DFT results

Task: estimate the PBEsol result for the band of the O-H stretch of hydrogen-bonded OH bonded to Si (the higher in wavenumber of 2 such; one mode per cell) at the reacting site after the step O-H* + Hf(OiPr)4 → O-Hf(OiPr)3* + iPrOH on α-cristobalite SiO2(101) with a single-silanol density of 4.9 nm⁻² (simulation cell of 1.6 nm²) (remark: not checked against measurements; another conformer than in r2SCAN+rVV10; the product may have lower forms; rough, from few k-points).
Answer: absolute IR intensity A per cell (E ∥ surface, both directions summed) 940 km/mol

Q: What does PBEsol give for the band of the bend of SiH bonded to three Si (8 modes per cell) at the reacting site after the step GeCl4(g) → GeCl3* + Cl* (at two bonded surface atoms (bare Si and bare Si)) on Si(110) covered with hydrogen except at the reacting site (simulation cell of 1.3 nm²) (remark: not checked against measurements; the product may have lower forms; rough, from few k-points)?
A: The absolute IR intensity A per cell (E ∥ surface, both directions summed) is 2000 km/mol.